PET-OMat-S (machine-learned potential) gives Tl2WCl6 (space group Fm-3m) a volume of 28.7 Å^3/atom.

HSE06 gives Bi2 Ge1 Te4 (space group #160) (remark: doubtful: the step to a band edge, which was taken from another method's bands, may not hold here) a calculated minimum vertical band gap of 0.409 eV. Experimentally, Bi2 Ge1 Te4 (R-3m) has a band gap of 0.18 eV.

SCAN predicts that an oxygen substitutional on nitrogen in willemite-II Si3N4 (space group #220) (1 in every 16 substituted) (remark: doubtful: it includes the strain energy of another functional's geometry) has a substitution energy E_sub of 1.22 eV.

r2SCAN predicts that a (100)-oriented α-cristobalite-like CO2 surface (8.1 Å thick film) has an E_surf of 0.22 J m⁻².

PBEsol predicts that SnPtSe4 (tin platinum selenide) (space group #10) (remark: doubtful: it includes the strain energy of another functional's geometry) has a formation energy from the elements of -0.40 eV/atom.

AM05 gives a (001)-oriented diamond cubic Si surface (space group #227) (hydrogen-terminated film, 5.4 Å thick) an electron affinity of 3.35 eV.

PET-MAD-S 1.6 (machine-learned potential) predicts that the (110) surface of KRbAu2 (space group Fm-3m) (11.6 Å film) has an E_surf of 0.23 J m⁻².

PBEsol gives a (010) slab of Ti5VC6 (titanium vanadium carbide) (space group #12) (4.5 Å thick film) an E_surf of 3.92 J m⁻².

HSE06 gives the (100) surface of HfTiO4 (space group P21) (9.9 Å film) an ionization energy of 8.31 eV.

LDA predicts that Bi1 S4 Sb1 Sn1 (space group #160) has a calculated minimum vertical band gap of 0.226 eV.

PET-OMAD-S+D3(BJ) (machine-learned potential) predicts that beta-MgCl2 has a C44 of 11.45 GPa and a ν (Hill average) of 0.254.

HSE06@PBE predicts that a free-standing 2D crystal of Pt1 S3 Se1 Sn1 (space group #6) (1 ML) has a calculated bandgap energy of 2.02 eV.